Simulation summary

Ga₂InRuMg₂ in No. 12 | HISS (remark: doubtful: the cell and its end members may not have kept one structure) | energy of mixing from Mg2RuGa3 and Mg2RuIn3 in the R-3m structure 21.08 meV/atom